Simulation summary

With HSE06, we obtain for the Sn_Hf–W_Hf complex in monoclinic HfO2 (charge 0, spin 1, about C1 symmetry, nucleus: W with 7 O at 2.02 to 2.19 Å, part of the defect and with the most spin) (remark: transition-metal guests' couplings missed their lab check; much of the isotropic part may be the PAW potential's error; the PAW potential made test molecules' isotropic parts too large; the orbital term is left out, and may be large; the isotropic part lacks core polarization; in a test radical the isotropic part was over 25% off the all-electron value) a ¹⁸³W isotropic hyperfine coupling constant of -178 MHz.